Simulation summary

formula  space group  functional  remark  result
Ba2Sr2As2O(001) surface  I4/mmm  DFT (r2SCAN)  -  surface energy γ 0.39 J m-2
Al3BN4  Cm  hybrid DFT (HSE06)  -  computed direct band gap 5.32 eV; theoretical density 3.33 g/cm^3; energy above the lowest-energy combination of other phases 262 meV atom⁻¹
BaSr2RhO5  Immm  DFT (r2SCAN)  -  bulk modulus B_0 118 GPa
LiVP4O12·6H2O  P-1  r2SCAN+rVV10  the magnetic order is undecided  maximum atomic magnetic moment μ_max 1.55 μ_B; magnetization 0.06 T; energy by which FM order is favored over the best competing order 0.0 meV per magnetic atom